Calculated properties

Au₃Pd₂Am (P6/mmm); r²SCAN; (ρλ)_max (worst transport axis): 25.2 ×10⁻¹⁶ Ω m²
Zr2AgIn (P4/mmm); r²SCAN; G: 39.1 GPa; tensile modulus: 105 GPa; Poisson ratio (ν): 0.34; ρ_calc: 8.08 g/cm³; bulk modulus: 106 GPa; universal anisotropy factor A_U: 1.5
CrCu₂S₄ (I4̄2m); HSE06; computed band gap: 1.15 eV
Bi₄Ni₃ (C2/m); r²SCAN; ε″ (interband, 3 eV): 16; ε″ (interband, 5 eV): 5.7